DFT results

Task: estimate the r2SCAN meta-GGA result for NiPd₃ in P6₃/mmc, hexagonal.
Answer: magnetisation 0.43 T and spin polarisation at Fermi level -71 %

Task: estimate the r2SCAN meta-GGA result for AcNpO4 in C2/c.
Answer: magnetisation 0.25 T

Q: What does r2SCAN+rVV10 give for GdUH2I4 in P-6m2?
A: The magnetisation is 0.16 T.

Q: What does r2SCAN meta-GGA give for Fe₃Ga₂ in R-3m, rhombohedral?
A: The magnetisation is 1.11 T and the spin polarisation at Fermi level is -35 %.

Q: What does r2SCAN meta-GGA give for MgTaFe₄ in F-43m, cubic?
A: The magnetisation is 1.04 T and the spin polarisation at Fermi level is 49 %.

Q: What does r2SCAN meta-GGA give for Ag₆SnF₁₂ in R-3, rhombohedral?
A: The magnetisation is 0.081 T and the spin polarisation at Fermi level is -100 %.

Task: estimate the r2SCAN meta-GGA result for Pd₁₄PtSe in Amm2, orthorhombic.
Answer: magnetisation 0.20 T and spin polarisation at Fermi level -49 %

Task: estimate the r2SCAN meta-GGA result for Ba₂ZnRuO₆ in Fm-3m, cubic.
Answer: magnetisation 0.18 T and spin polarisation at Fermi level 100 %

Task: estimate the r2SCAN meta-GGA result for Fe₂As₃Se in Pm, monoclinic.
Answer: magnetisation 0.017 T and spin polarisation at Fermi level 19 %

Q: What does r2SCAN meta-GGA give for FeNiRh4Ga2 in P4/mmm?
A: The magnetisation is 0.70 T and the spin polarisation at Fermi level is -77 %.

Task: estimate the r2SCAN+U result for SrPuO₄ in C2/m, monoclinic.
Answer: magnetisation 0.28 T

Q: What does r2SCAN meta-GGA give for Pu(BH₄)₂ in R-3m, rhombohedral?
A: The magnetisation is 0.76 T.

Q: What does r2SCAN meta-GGA give for ZrTiCoPd in P4mm, tetragonal?
A: The magnetisation is 0.15 T and the spin polarisation at Fermi level is 27 %.

Task: estimate the r2SCAN+rVV10 result for BaTi4Se8 in R-3m.
Answer: magnetisation 0.064 T and spin polarisation at Fermi level 80 %

Task: estimate the r2SCAN meta-GGA result for BaSr3Ca2 in Cmcm.
Answer: magnetisation 0.048 T and spin polarisation at Fermi level 23 %

Q: What does r2SCAN meta-GGA give for Mn₅S₈ in F-43m, cubic?
A: The magnetisation is 0.43 T and the spin polarisation at Fermi level is 100 %.

Q: What does r2SCAN+rVV10 give for Na₃Mn₂CrTe₆ in C2/m, monoclinic?
A: The magnetisation is 0.40 T and the spin polarisation at Fermi level is 97 %.

Task: estimate the r2SCAN meta-GGA result for Pu₃PO₃ in R-3, rhombohedral.
Answer: magnetisation 1.31 T and spin polarisation at Fermi level 100 %

Task: estimate the r2SCAN meta-GGA result for Mn₃Ni in P6₃/mmc, hexagonal.
Answer: magnetisation 0.80 T and spin polarisation at Fermi level -39 %

Task: estimate the r2SCAN+U result for LiV(HPO4)(PO4) in P21.
Answer: magnetisation 0.086 T

Q: What does r2SCAN+rVV10 give for GdZrSb in I4/mmm, tetragonal?
A: The magnetisation is 1.19 T and the spin polarisation at Fermi level is -18 %.

Task: estimate the r2SCAN+U result for LiHgPu2O8 in Cmmm.
Answer: magnetisation 0.21 T

Task: estimate the r2SCAN+U result for Cu₂TaF₈ in P-3m1, trigonal.
Answer: magnetisation 0.080 T and spin polarisation at Fermi level -100 %

Task: estimate the r2SCAN meta-GGA result for Sc₂Fe₃Si in Amm2, orthorhombic.
Answer: magnetisation 0.69 T and spin polarisation at Fermi level -21 %